Calculated properties

Compound; Symmetry; Case; Functional; Result
Sc3Y2Ga2N7; R3m; -; MACE-MPA-0 (machine-learned potential); minimum optical phonon frequency ω_min at the Γ point (imaginary modes negative) 56.83 cm⁻¹
Ga1 Mo1 Pt1; Cmmm; -1% [100] uniaxial strain; HISS+SOC; computed VBM–CBM gap 0.0 eV
Ga1 Ge1 Ti10 Zn8; I4/mmm; -; GGA-PBEsol; computed VBM–CBM gap 0.0 eV
Al1 C1 Nb1 Ti1; P-3m1; P-3m1 ordered phase, 0% dissimilar pairs; SevenNet-0 (machine-learned potential); V/N 14 Å³ per atom